Simulation summary

Compound; Symmetry; Theory; Result
Ba2Sr2MoRuO8; Amm2, #38; PET-OMat-S (machine-learned potential); "largest normal-mode wavenumber at the simulation cell's Brillouin-zone center 659.9 cm^-1; ΔE_mix vs. I4mm BaSrRuO4 and I4mm BaSrMoO4 -7.345 meV atom⁻¹"
Ge2CSi7; Cm, #8; DFT (PBE); "largest normal-mode wavenumber at the simulation cell's Brillouin-zone center 708.4 cm^-1; ΔE_mix vs. Imm2 Ge3Si7 and Imm2 C3Si7 88.77 meV atom⁻¹"